Within rSCAN, purple plague (AuAl2) [Fm-3m] is found to have a density of states within about 0.4 eV of the Fermi level of 0.288 states/eV per atom.
Within r2SCAN+D3(BJ), a neutral V_{Al} center in Cu7Al [Fm-3m] (32 atoms/cell) is found to have a density of states within about 0.4 eV of the Fermi level of 0.287 states/eV per atom.